Within HSE06, AgAuGa2O4 (space group P-6m2) is found to have a calculated electronic band gap of 0.82 eV. Within HSE06, H2S·2HF (space group P1, no. 1) is found to have a calculated electronic band gap of 6.28 eV. Within r2SCAN, Ag3 Au1 In4 Sr2 (space group P-4m2, no. 115) is found to have a calculated electronic band gap of 0.00 eV. Within HSE06, Cr1 Na1 O8 W2 (space group P2/c, no. 13) is found to have a calculated electronic band gap of 3.46 eV. Within HSE06, As2 Sb1 Y3 (space group P-3m1, no. 164) is found to have a calculated electronic band gap of 0.00 eV. Within r2SCAN+rVV10, antifluorite Rb2Se (space group Fm-3m) is found to have a calculated electronic band gap of 2.12 eV. Within HSE06, PtSeS (space group R-3m) is found to have a calculated electronic band gap of 0.73 eV. Al1 Ge3 S21 Y9 (space group R3, no. 146) was studied in r2SCAN, where its calculated electronic band gap equals 2.46 eV. Within HSE06, Ca2YTcO6 (space group P21/c) is found to have a calculated electronic band gap of 1.38 eV. Within r2SCAN+rVV10, Ru2TeSe3 (space group Pm) is found to have a calculated electronic band gap of 0.00 eV. Within HSE06, Ba5Bi2P (space group C2/c) is found to have a calculated electronic band gap of 0.00 eV. CsC2AsH6Se2 (space group C2/c) was studied in r2SCAN, where its calculated electronic band gap equals 2.76 eV.